1. amorphous Si3N4 with 4.3 NH2 and 4.3 NH per nm², reaction FC6H4NH2 → C6H5FN* + H* (by N-H scission, opening one of the surface's Si-N bonds), 1.16 nm² cell, gas at 10 Pa: transition-state theory on r²SCAN+rVV10 (remark: this method missed its lab check on sticking probabilities; a lower path may exist; its edge-sharing tetrahedra may be unusually reactive; one patch of a glass that a learned potential made; the adsorbed and transition states count from slightly different forms of the surface; the slab has a lower form) Arrhenius parameter Ea for the rate constant from the adsorbed state at 250 °C 1.45 eV, log10 A (s⁻¹), reaction from the adsorbed state, 250 °C 12.1, log10(k/s⁻¹) from the adsorbed state at 250 °C -1.9, log10(forward TOF / s⁻¹) at 250 °C, without the back reaction -7.5
2. (101) surface of α-cristobalite SiO₂ with 4.9 single Si-OH groups per nm², reaction O-H* + MoOCl4 → O-MoOCl3* + HCl, in-plane cell area 1.63 nm², pressure of the gas 10 Pa: transition-state theory on ωB97M-V//r²SCAN+rVV10 (remark: r2SCAN+rVV10 missed its lab check on sticking probabilities; a lower path may exist) Arrhenius parameter Ea for the rate constant from the adsorbed state at 250 °C 0.78 eV, log10(k/s⁻¹) from the adsorbed state at 250 °C 5.4, log10 of the reverse rate constant in s⁻¹ at 250 °C 6.8, log10 of the probability of reaction per gas-surface collision at 250 °C -3.7
3. clean TiN(100) surface, reaction [C4H10O3P]* + Ru(PhEt)(Et-chd) → [C4H10O3P]Ru(PhEt)* + Et-chd (Ru(PhEt)(Et-chd) = (1-ethyl-1,4-cyclohexadiene)(ethylbenzene)ruthenium) at a full inhibitor layer of butylphosphonic acid (bound by BuPO3H2 → PC4H10O3* + ½ H2; 5.6 per nm²), in-plane cell area 1.78 nm², pressure of the gas 10 Pa: transition-state theory on optB88-vdW//r²SCAN+rVV10 (remark: not checked against measurements; from a constrained structure, not a true saddle; its electronic state is in doubt; with estimated vibrations) Arrhenius parameter Ea for the rate constant from the adsorbed state at 250 °C 8.91 eV, log10(k/s⁻¹) from the adsorbed state at 250 °C -71.9
4. Cu native-oxide surrogate, Cu₂O(100) with 5.6 bridging OH per square nanometer, reaction Ru(EtCp)2 → C14H17Ru* + H* (by C-H scission, and then H2O leaves to the gas; Ru(EtCp)2 = bis(ethylcyclopentadienyl)ruthenium) at a full inhibitor layer of bis(dimethylamino)dimethylsilane (bound by SiMe2(NMe2)2 + H* → SiC4H12N* + C2H7N; 1.4 per nm²), in-plane cell area 1.43 nm², pressure of the gas 10 Pa: transition-state theory on rev-vdW-DF2//r²SCAN+rVV10 (remark: not checked against measurements; with estimated vibrations) Arrhenius parameter Ea for the rate constant from the adsorbed state at 250 °C 1.48 eV, log10(k/s⁻¹) from the adsorbed state at 250 °C -1.3, log10 of the reverse rate constant in s⁻¹ at 250 °C 10.6, Arrhenius desorption energy E_des of the gaseous product, T = 250 °C 0.56 eV, log10[k_des(product) (s⁻¹)] at 250 °C 11.1, log10 of the probability of reaction per gas-surface collision at 250 °C -14.2